First-principles data

With r²SCAN-D4/SMD//B3LYP-D4 with 12 explicit outer waters, we obtain for the aqueous equilibrium [Pd(H2O)4]²⁺ + C6H5N3 ⇌ [Pd(C6H5N3)(H2O)3]²⁺ + H2O (ligand, in any protonation state: benzotriazole) (remark: the same calculation in ωB97M-V/SMD missed its lab check; the method's mean absolute error on like measurements is 1.9 log units; a structure keeps a stray imaginary mode) a log10 of the stability constant at 25 °C of 9.1.
With r²SCAN-D4/SMD//B3LYP-D4 with 12 explicit outer waters, we obtain for the binding of H2P2O7²⁻ to [Fe(H2O)6]³⁺ in water to give [Fe(H2P2O7)(H2O)4]⁺ and 2 H2O (ligand, in any protonation state: pyrophosphate) (remark: the same calculation in ωB97M-V/SMD missed its lab check; the method's mean absolute error on like measurements is 1.9 log units) a log10 of the stability constant at 25 °C of 6.7.
With r²SCAN-D4/SMD//B3LYP-D4 with no outer waters, we obtain for the aqueous equilibrium [Co(H2O)6]³⁺ + HPO4²⁻ ⇌ [Co(HPO4)(H2O)5]⁺ + H2O (ligand, in any protonation state: phosphate) (remark: the same calculation in ωB97M-V/SMD missed its lab check; the method's mean absolute error on like measurements is 8.8 log units) a log10 of the stability constant at 25 °C of 29.0.
Calculations on the formation of [Ag(NH2OH)(H2O)3]⁺ from [Ag(H2O)5]⁺ and NH2OH in water with loss of 2 H2O (ligand, in any protonation state: hydroxylamine) with DLPNO-CCSD(T)/CBS//B3LYP-D4 plus ωB97M-V/SMD solvation with no outer waters (remark: the same calculation in ωB97M-V/SMD missed its lab check; the method's mean absolute error on like measurements is 9.5 log units; a structure keeps a stray imaginary mode) yield a log10 of the stability constant at 25 °C of 6.0.
With LC-ωPBE-D3(BJ)/SMD//B3LYP-D4 with no outer waters, we obtain for the formation of [Al(C3H6NO3)(H2O)4]²⁺ and 2 H2O from [Al(H2O)6]³⁺ and C3H6NO3⁻ in aqueous solution (ligand, in any protonation state: L-serinate) (remark: the same calculation in ωB97M-V/SMD missed its lab check; the method's mean absolute error on like measurements is 8.8 log units) a log10 of the stability constant at 25 °C of 21.1.
Calculations on the binding of Cl⁻ to [PdCl3(H2O)]⁻ in water to give [PdCl4]²⁻ and H2O with ωB97M-V/SMD//B3LYP-D4 with no outer waters (remark: this method missed its lab check; the method's mean absolute error on like measurements is 8.1 log units) yield a log10 of the stability constant at 25 °C of 4.8 and a ΔG°_rxn(25 °C) of -27.5 kJ/mol.
With ωB97M-V/SMD//B3LYP-D4 with no outer waters, we obtain for the formation of [Sc(H2PO4)(H2O)5]²⁺ and 2 H2O from [Sc(H2O)7]³⁺ and H2PO4⁻ in aqueous solution (ligand, in any protonation state: phosphate) (remark: this method missed its lab check; the method's mean absolute error on like measurements is 8.1 log units) a log10 of the stability constant at 25 °C of 11.3 and a ΔG°_rxn(25 °C) of -64.6 kJ/mol.
Calculations on the aqueous equilibrium [Sn(H2O)5]²⁺ + C2H3O2⁻ ⇌ [Sn(C2H4O2)(OH)(H2O)2]⁺ + 2 H2O (ligand, in any protonation state: acetate) with ωB97M-V/SMD//B3LYP-D4 with no outer waters (remark: this method missed its lab check; the method's mean absolute error on like measurements is 8.1 log units) yield a log10 of the stability constant at 25 °C of 10.3 and a ΔG°_rxn(25 °C) of -58.5 kJ/mol.
Calculations on the aqueous equilibrium [Pb(H2O)6]²⁺ + Cl⁻ ⇌ [PbCl(H2O)3]⁺ + 3 H2O with DLPNO-CCSD(T)/CBS//B3LYP-D4 plus ωB97M-V/SMD solvation with no outer waters (remark: the same calculation in ωB97M-V/SMD missed its lab check; the method's mean absolute error on like measurements is 9.5 log units) yield a log10 of the stability constant at 25 °C of 13.0.
With ωB97M-V/C-PCM//B3LYP-D4 with no outer waters, we obtain for the binding of C4H4O6²⁻ to [Cr(H2O)6]³⁺ in water to give [Cr(C4H4O6)(H2O)4]⁺ and 2 H2O (ligand, in any protonation state: L-tartrate) (remark: the same calculation in ωB97M-V/SMD missed its lab check) a log10 of the stability constant at 25 °C of 36.3.
With LC-ωPBE-D3(BJ)/SMD//B3LYP-D4 with no outer waters, we obtain for the ligand substitution [Cu(H2O)4]⁺ + NO2⁻ → [Cu(NO2)(H2O)3] + H2O in aqueous solution (ligand, in any protonation state: nitrite) (remark: the same calculation in ωB97M-V/SMD missed its lab check; the method's mean absolute error on like measurements is 8.8 log units) a log10 of the stability constant at 25 °C of 5.1.
With ωB97M-V/SMD//B3LYP-D4 with 12 explicit outer waters, we obtain for the aqueous equilibrium [Co(H2O)6]³⁺ + C6H5O7³⁻ ⇌ [Co(C6H5O7)(H2O)3] + 3 H2O (ligand, in any protonation state: citrate) (remark: this method missed its lab check; the method's mean absolute error on like measurements is 1.8 log units) a log10 of the stability constant at 25 °C of 22.2 and a ΔG°_rxn(25 °C) of -126.6 kJ/mol.
Calculations on CH3O3S⁻ binding to [Fe(H2O)6]³⁺ in water (giving [Fe(CH3O3S)(H2O)5]²⁺ + H2O) (ligand, in any protonation state: methanesulfonate) with PBE0-D3(BJ)/SMD//B3LYP-D4 with no outer waters (remark: the same calculation in ωB97M-V/SMD missed its lab check; the method's mean absolute error on like measurements is 8.8 log units) yield a log10 of the stability constant at 25 °C of 7.1.
Calculations on the ligand substitution [In(NO3)(H2O)5]²⁺ + NO3⁻ ⇄ [In(NO3)2(H2O)4]⁺ + H2O in aqueous medium (ligand, in any protonation state: nitrate) with DLPNO-CCSD(T)/CBS//B3LYP-D4 plus ωB97M-V/SMD solvation with no outer waters (remark: the same calculation in ωB97M-V/SMD missed its lab check; the method's mean absolute error on like measurements is 9.5 log units) yield a log10 of the stability constant at 25 °C of 2.7.
With ωB97M-V/C-PCM//B3LYP-D4 with no outer waters, we obtain for the formation of [Cu(C6H5N3)(H2O)2]⁺ from [Cu(H2O)4]⁺ and C6H5N3 in water with loss of 2 H2O (ligand, in any protonation state: benzotriazole) (remark: the same calculation in ωB97M-V/SMD missed its lab check) a log10 of the stability constant at 25 °C of 4.4.
Calculations on the reaction [Co(H2O)6]²⁺ + HPO4²⁻ ⇌ [Co(HPO4)(H2O)5] + H2O in aqueous solution (ligand, in any protonation state: phosphate) with LC-ωPBE-D3(BJ)/SMD//B3LYP-D4 with no outer waters (remark: the same calculation in ωB97M-V/SMD missed its lab check; the method's mean absolute error on like measurements is 8.8 log units; a structure keeps a stray imaginary mode) yield a log10 of the stability constant at 25 °C of 13.1.
Calculations on the reaction [Au(H2O)2]⁺ + C2H7NO ⇌ [Au(C2H7NO)(H2O)]⁺ + H2O in aqueous solution (ligand, in any protonation state: ethanolamine) with r²SCAN-D4/SMD//B3LYP-D4 with 12 explicit outer waters (remark: the same calculation in ωB97M-V/SMD missed its lab check; the method's mean absolute error on like measurements is 1.9 log units) yield a log10 of the stability constant at 25 °C of 9.4.
Calculations on the aqueous complexation reaction [Mn(H2O)6]³⁺ + F⁻ = [MnF(H2O)5]²⁺ + H2O with PBE0-D3(BJ)/SMD//B3LYP-D4 with no outer waters (remark: the same calculation in ωB97M-V/SMD missed its lab check; the method's mean absolute error on like measurements is 8.8 log units) yield a log10 of the stability constant at 25 °C of 29.4.
Calculations on the ligand substitution [Pb(H2O)6]²⁺ + HO2⁻ ⇄ [Pb(HO2)(H2O)5]⁺ + H2O in aqueous medium (ligand, in any protonation state: peroxide) with PBE0-D3(BJ)/SMD//B3LYP-D4 with 12 explicit outer waters (remark: the same calculation in ωB97M-V/SMD missed its lab check; the method's mean absolute error on like measurements is 2.2 log units) yield a log10 of the stability constant at 25 °C of 3.2.
With PBE0-D3(BJ)/SMD//B3LYP-D4 with 12 explicit outer waters, we obtain for the reaction [Fe(H2O)6]²⁺ + C2H3N3 ⇌ [Fe(C2H3N3)(H2O)5]²⁺ + H2O in aqueous solution (ligand, in any protonation state: 1,2,4-triazole) (remark: the same calculation in ωB97M-V/SMD missed its lab check; the method's mean absolute error on like measurements is 2.2 log units) a log10 of the stability constant at 25 °C of 4.0.
With r²SCAN-D4/SMD//B3LYP-D4 with no outer waters, we obtain for the aqueous-phase ligand substitution [Cu(H2O)6]²⁺ + C3H2O4²⁻ → [Cu(C3H2O4)(H2O)3] + 3 H2O (ligand, in any protonation state: malonate) (remark: the same calculation in ωB97M-V/SMD missed its lab check; the method's mean absolute error on like measurements is 8.8 log units) a log10 of the stability constant at 25 °C of 21.0.
Calculations on the aqueous-phase ligand substitution [Mn(H2O)6]²⁺ + C2H6O7P2²⁻ → [Mn(C2H6O7P2)(H2O)4] + 2 H2O (ligand, in any protonation state: 1-hydroxyethane-1,1-diphosphonate) with ωB97M-V/SMD//B3LYP-D4 with no outer waters (remark: this method missed its lab check; the method's mean absolute error on like measurements is 8.1 log units) yield a log10 of the stability constant at 25 °C of 14.2 and a ΔG°_rxn(25 °C) of -81.0 kJ/mol.
Calculations on the solution-phase equilibrium C3H3N2⁻ + [Zn(H2O)6]²⁺ ⇌ [Zn(C3H4N2)(OH)(H2O)3]⁺ + 2 H2O (solvent: water) (ligand, in any protonation state: pyrazole) with DLPNO-CCSD(T)/CBS//B3LYP-D4 plus ωB97M-V/SMD solvation with no outer waters (remark: the same calculation in ωB97M-V/SMD missed its lab check; the method's mean absolute error on like measurements is 9.5 log units) yield a log10 of the stability constant at 25 °C of 14.4.
Calculations on the ligand substitution [Ni(H2O)6]²⁺ + C6H4N3⁻ ⇄ [Ni(C6H4N3)(H2O)5]⁺ + H2O in aqueous medium (ligand, in any protonation state: benzotriazole) with LC-ωPBE-D3(BJ)/SMD//B3LYP-D4 with no outer waters (remark: the same calculation in ωB97M-V/SMD missed its lab check; the method's mean absolute error on like measurements is 8.8 log units) yield a log10 of the stability constant at 25 °C of 9.5.
With r²SCAN-D4/SMD//B3LYP-D4 with 12 explicit outer waters, we obtain for the reaction [Cu(H2O)6]²⁺ + CH4N2O ⇌ [Cu(CH4N2O)(H2O)5]²⁺ + H2O in aqueous solution (ligand, in any protonation state: urea) (remark: the same calculation in ωB97M-V/SMD missed its lab check; the method's mean absolute error on like measurements is 1.9 log units) a log10 of the stability constant at 25 °C of 0.4.
Calculations on the aqueous equilibrium [Co(H2O)6]²⁺ + CO3²⁻ ⇌ [Co(CO3)(H2O)4] + 2 H2O (ligand, in any protonation state: carbonate) with LC-ωPBE-D3(BJ)/SMD//B3LYP-D4 with no outer waters (remark: the same calculation in ωB97M-V/SMD missed its lab check; the method's mean absolute error on like measurements is 8.8 log units) yield a log10 of the stability constant at 25 °C of 16.8.
Calculations on the aqueous equilibrium [Zn(H2O)6]²⁺ + C2H2N3⁻ ⇌ [Zn(C2H2N3)(H2O)5]⁺ + H2O (ligand, in any protonation state: 1,2,4-triazole) with r²SCAN-D4/SMD//B3LYP-D4 with 12 explicit outer waters (remark: the same calculation in ωB97M-V/SMD missed its lab check; the method's mean absolute error on like measurements is 1.9 log units) yield a log10 of the stability constant at 25 °C of 5.2.
With DLPNO-CCSD(T)/CBS//B3LYP-D4 plus ωB97M-V/SMD solvation with no outer waters, we obtain for the aqueous-phase ligand exchange between [PbCl2(H2O)] and Cl⁻ yielding [PbCl3]⁻ + H2O (remark: the same calculation in ωB97M-V/SMD missed its lab check; the method's mean absolute error on like measurements is 9.5 log units) a log10 of the stability constant at 25 °C of 7.5.
With PBE0-D3(BJ)/SMD//B3LYP-D4 with no outer waters, we obtain for the formation of [Cr(NH3)3(H2O)3]³⁺ from [Cr(NH3)2(H2O)4]³⁺ and NH3 in water with loss of H2O (remark: the same calculation in ωB97M-V/SMD missed its lab check; the method's mean absolute error on like measurements is 8.8 log units) a log10 of the stability constant at 25 °C of 7.8.
With r²SCAN-D4/SMD//B3LYP-D4 with no outer waters, we obtain for the ligand substitution [Ni(H2O)6]²⁺ + HS⁻ ⇄ [Ni(HS)(H2O)5]⁺ + H2O in aqueous medium (ligand, in any protonation state: sulfide) (remark: the same calculation in ωB97M-V/SMD missed its lab check; the method's mean absolute error on like measurements is 8.8 log units) a log10 of the stability constant at 25 °C of 12.0.
With ωB97M-V/SMD//B3LYP-D4 with 12 explicit outer waters, we obtain for the aqueous equilibrium [Cd(H2O)7]²⁺ + HO2⁻ ⇌ [Cd(HO2)(H2O)5]⁺ + 2 H2O (ligand, in any protonation state: peroxide) (remark: this method missed its lab check; the method's mean absolute error on like measurements is 1.8 log units) a log10 of the stability constant at 25 °C of 3.6 and a ΔG°_rxn(25 °C) of -20.8 kJ/mol.
Calculations on the reaction [Ni(C3H4N2)(H2O)5]²⁺ + C3H4N2 ⇌ [Ni(C3H4N2)2(H2O)4]²⁺ + H2O in aqueous solution (ligand, in any protonation state: imidazole) with PBE0-D3(BJ)/SMD//B3LYP-D4 with 12 explicit outer waters (remark: the same calculation in ωB97M-V/SMD missed its lab check; the method's mean absolute error on like measurements is 2.2 log units) yield a log10 of the stability constant at 25 °C of 4.8.